compound, case, theory, remark, mean length of the bonds involved in the stretch [Å]
"bare Si(100), with buckled dimers (p(2×2))", "band of the Hf-Cl stretch of Cl bonded to Hf (mixed with the motion of the slab's own bonds; the lower in wavenumber of 2 such; one mode per cell) at the reacting site after the step HfCl4 → HfCl3* + Cl*, 1.2 nm² cell", GGA-PBEsol, the product may have lower forms, 2.373
amorphous SiO₂ slab bearing 4.1 OH per square nanometer of surface, "band of the symmetric C-H stretch of CH3 bonded to N (2 modes per cell) at the reacting site after the step O-H* + SiMe3(NMe2) → O-SiMe2(NMe2)* + CH4, A_cell = 1.5 nm²", r2SCAN+rVV10, "one small patch, and a learned potential made the glass; the product may have lower forms", 1.097